{"compound": "pristine (110) surface of CsCl-type IrAl", "system": "101 Å² surface cell", "method": "PBEsol+SOC + Boltzmann transport", "remark": "the same calculation in r2SCAN missed its lab check on pure metals", "diffuseness 1 - p of electron scattering (share of drift momentum lost, 0 if specular)": 0.193, "added resistivity times thickness per surface of a thick film (averaged over current directions) [μΩ cm nm]": 8.37, "added resistivity times thickness per surface of a thick film (current along [001]) [μΩ cm nm]": 1.43, "added resistivity times thickness per surface of a thick film (current along [1-10]) [μΩ cm nm]": 15.12, "diffuseness 1 - p of electron scattering (share of drift momentum lost, 0 if specular) (before relaxation)": 0.205, "added resistivity times thickness per surface of a thick film (if it were fully diffuse) [μΩ cm nm]": 43.39}
{"compound": "amorphous indium-gallium oxide (1:1 In:Ga)", "system": "O atom (bonded to 2 In and 1 Ga; 3.17 Å from the defect) at an O vacancy holding one H (charge +1; as H on metal; the missing O was bonded to 1 In and 2 Ga; nearest metals Ga at 1.8 Å, In at 2.0 Å, Ga at 2.7 Å, Ga at 3.0 Å and In at 3.2 Å)", "method": "HSE06 on r²SCAN geometries", "remark": "such values missed their lab check; a learned potential made the glass; the sign means little, as η is near 1", "quadrupole coupling C_Q of ¹⁷O [MHz]": 4.47}
{"compound": "Si-terminated hexagonal MoSi2(10-11) with adsorbed SiBr3CH3", "method": "rev-vdW-DF2", "remark": "this method missed its lab check on binding energies", "harmonic free energy of adsorption at 10 Pa (200 °C) [eV]": 0.74, "harmonic free energy of adsorption at 10 Pa (300 °C) [eV]": 1.00, "harmonic free energy of adsorption at 10 Pa (400 °C) [eV]": 1.25}
{"compound": "scission by aqueous HF2⁻ of the Zr–N bond in a ZrF3-NHZr(OH)3 cluster modeling the oxidized surface of zirconium nitride", "system": "3 further explicit waters, etchant at 1 mol/L, a path on which the metal first binds the new group", "method": "r²SCAN-D4/SMD//B3LYP-D4", "remark": "this method missed its lab check; includes the metal's uptake of water; the metal may hold too few waters; forms with a further bridge, which can be much lower, were left out", "Gibbs energy of the product complex relative to the separated reactants (25 °C) [kJ/mol]": -301.8}
{"compound": "gas-phase dissociation Si(iPr)4⁺ → Si(iPr)3⁺ + iPr", "method": "ωB97M-V//ωB97X-D3(BJ)", "remark": "not checked against measurements", "dissociation energy at 0 K [eV]": 1.12}
{"compound": "monoclinic HfO2", "space_group": "P21/c", "system": "interstitial Mo, net spin 2 μB at charge +2 and 1 μB at charge +1, in a metastable form at charge +1", "method": "HSE06 + one-dimensional multiphonon theory", "remark": "other routes probably dominate; depends on where the coupling is taken; such values missed their lab check badly, and real capture can be far faster", "direct multiphonon capture cross-section at 300 K (electron capture at charge +2) [cm²]": 2.8e-21, "direct multiphonon capture cross-section at 150 K (electron capture at charge +2) [cm²]": 9.8e-22, "direct multiphonon capture cross-section at 450 K (electron capture at charge +2) [cm²]": 1.1e-20, "direct multiphonon capture coefficient at 300 K (electron capture at charge +2) [cm³/s]": 2.7e-14, "activation energy of the capture cross-section near 300 K (electron capture at charge +2) [eV]": 0.07}
{"compound": "CHNH* → CNH* + H* on Si-terminated HfSi(210) (b < c < a)", "method": "rev-vdW-DF2", "C-H distance in the transition state (breaking bond) [Å]": 1.50, "magnitude of the transition state's imaginary frequency (rigid slab) [cm-1]": 905, "net Bader charge on the adsorbate in the transition state [e]": -1.11, "zero-point correction to the forward barrier [eV]": -0.19}
{"compound": "an O vacancy with added F near the interface of amorphous SiO2 on amorphous InGaZnO4 (model 2)", "system": "5.7 Å into the amorphous SiO2 from interface 1", "method": "DFT-r2SCAN", "remark": "one site in one model; not checked against measurements", "binding energy (positive if bound) relative to a free F atom (charge +1 before and after) [eV]": 7.07, "binding energy (positive if bound) relative to a free F atom (charge 0 before and after) [eV]": 3.98, "binding energy (positive if bound) relative to a free F atom (Fermi level at the VBM of amorphous InGaZnO4) [eV]": 5.17, "binding energy (positive if bound) relative to a free F atom (Fermi level at mid-gap of amorphous InGaZnO4) [eV]": 5.93, "binding energy (positive if bound) relative to a free F atom (Fermi level at the CBM of amorphous InGaZnO4) [eV]": 5.22}
{"compound": "MoCl5 on θ = 0.5 ML O (threefold hollows, 2×1) on Mo(110)", "system": "coverage 0.89 per nm², intact", "method": "r²SCAN+rVV10", "remark": "partly dissociated, with a bond stretched by over 18%; at best metastable, as a reacted form is lower in r2SCAN+rVV10", "net Bader charge on the adsorbate [e]": -0.65, "work function change on adsorption [eV]": 0.36, "magnitude of the adsorbate's Hirshfeld spin moment [μB]": 1.99}
{"compound": "4H-carborundum", "space_group": "P6_3mc", "system": "pair made of a vacancy on the Si sublattice and C-site N (V_Si–N_C), 4H polytype, charge -2, spin 1/2, on the hexagonal site of C and the quasi-cubic site of Si, about C1 symmetry, nucleus: C with 3 Si at 1.78 Å, 3.38 Å from the atom with the most spin", "method": "r²SCAN on HSE06 geometries", "net spin on the atom (in its Voronoi cell) [electrons]": 0.077}
{"compound": "dissociation of TaCl3(NH2)⁺ into TaCl3⁺ and NH2 in the gas phase", "method": "ωB97M-V//ωB97X-D3(BJ)", "remark": "not checked against measurements", "dissociation energy at 0 K [eV]": 4.90}
{"compound": "reactant complex of the gas-phase reaction MoO2Br2 + Si(O)(OSiH3)2 → MoO2(OSiBr(OSiH3)2)Br", "system": "singlet; second reactant: a molecular model of a silanone, which is an Si=O; surface modeled: silica", "method": "ωB97M-V//ωB97X-D3(BJ)", "remark": "not checked against measurements", "enthalpy at 298 K relative to the separated reactants [kJ/mol]": -56.3}
{"compound": "wurtzite AlN", "system": "(0001) film at -3% biaxial strain", "method": "r²SCAN+rVV10", "volume per cation site [Å³]": 19.82, "c/a ratio": 1.677, "mean internal parameter u": 0.3735, "mean in-plane stress (positive if tensile) [GPa]": -16.6}
{"compound": "the gas-phase dissociative electron attachment e⁻ + InH2Cl → InHCl + H⁻", "method": "CCSD(T)//ωB97X-D3(BJ)", "remark": "not checked against measurements", "thermochemical threshold energy at 0 K [eV]": 2.21}
{"compound": "O adatom on free-standing monolayer GaS", "method": "dielectric-dependent range-separated hybrid r²SCAN", "remark": "the same atoms are lower as another defect; such values missed their lab check", "transition level above valence band (0/-1) [eV]": 3.97, "transition level below conduction band (0/-1) [eV]": 0.32, "transition level relative to the vacuum level (0/-1) [eV]": -3.36}
{"compound": "H interstitial in amorphous In-Ga-Zn-O (In:Ga:Zn = 5:1:3)", "system": "168-atom sample no. 6, Fermi level at the conduction band minimum, against ½H2", "method": "HISS", "remark": "a learned potential made the glass; the activation energy is too high, to judge by measurements", "lowest formation energy plus long-range migration barrier (charge +1) [eV]": 0.38}
{"compound": "rutile (titanium(IV) oxide)", "system": "Ti-site Ga (Ga_Ti), charge +1, spin 1, about Cs symmetry, nucleus: Ga with 6 O at 1.93 to 2.02 Å, part of the defect, 2.02 Å from the atom with the most spin", "method": "DFT-HSE06", "remark": "the isotropic part lacks core polarization", "principal ⁶⁹Ga hyperfine value (smallest in size) [MHz]": -58.7, "principal ⁶⁹Ga hyperfine value (middle in size) [MHz]": -59.1, "principal ⁶⁹Ga hyperfine value (largest in size) [MHz]": -59.7}
{"compound": "AlCl* + * → Al* + Cl* on Cu(111), with * a surface site", "method": "optB88-vdW//rev-vdW-DF2", "remark": "this method puts whole depositions too far uphill", "reaction energy (each species adsorbed separately) [eV]": 0.90}
{"compound": "aqueous species Ru(C6H4NO2)(H2O)4²⁺", "system": "octahedral, doublet, ligand bound by 1 carboxyl O and 1 ring N; ligand, in any protonation state: picolinate", "method": "B3LYP-D4/C-PCM with no outer waters", "O-H bond length of the most positive H [Å]": 0.974, "zero-point energy [kJ/mol]": 519.1, "coordination number of Ru": 6}
{"compound": "ZrO2, tetragonal, S.G. P42/nmc, 18.8% of cation sites occupied by Sn", "system": "stress-free, one quasi-random Zr26Sn6O64 cell", "method": "HSE06 on r²SCAN+rVV10 geometries", "remark": "not checked against measurements", "highest filled level relative to the polar Pca21 phase's (aligned at the anions) [eV]": -0.13, "lowest empty level relative to the polar Pca21 phase's (aligned at the anions) [eV]": 0.10}
{"compound": "Mg on Ga's site with added H near the interface of amorphous HfO2 on amorphous InGa3Zn2O8", "system": "2.9 Å into the amorphous InGa3Zn2O8 from interface 1", "method": "DFT-HSE06", "remark": "one site in one model; this method missed its lab check", "transition level above valence band of amorphous InGa3Zn2O8 (+2/0) [eV]": 1.22}
{"compound": "gas-phase reaction BiMe2 → BiMe + Me", "method": "r²SCAN-D4//PBE0-D3(BJ)", "remark": "not checked against measurements", "bond dissociation enthalpy at 298 K [kJ/mol]": 150.4}
{"compound": "amorphous Al2O3 with 7.2 OH per 100 Å² of surface", "system": "reaction O-H* + MoO2Cl2 → O-MoO2Cl* + HCl at a full inhibitor layer of methanethiol (bound by MeSH + OH* → CH3S* + H2O; 4.5 per nm²), less one molecule per cell,, 1.11 nm² cell, gas at 10 Pa", "method": "transition-state theory on optB88-vdW//r²SCAN+rVV10", "remark": "not checked against measurements; an unconfirmed saddle; one patch of a glass that a learned potential made; the slab has a lower form; with estimated vibrations", "log10 of the rate constant of the reaction from the adsorbed state in s⁻¹ (400 °C)": 2.6}
{"compound": "SrAg2Si2", "space_group": "I4/mmm", "system": "averaged over orientations, single crystal with fully diffuse surfaces", "method": "r²SCAN + a Boltzmann size-effect model", "remark": "not checked against measurements; its bulk resistivity comes from a calculation that missed its lab check", "square-wire resistivity at 295 K (5 nm wide) [μΩ cm]": 41.1, "square-wire resistivity at 295 K (10 nm wide) [μΩ cm]": 25.7, "square-wire resistivity at 295 K (20 nm wide) [μΩ cm]": 17.8, "square-wire resistivity at 295 K (50 nm wide) [μΩ cm]": 13.1}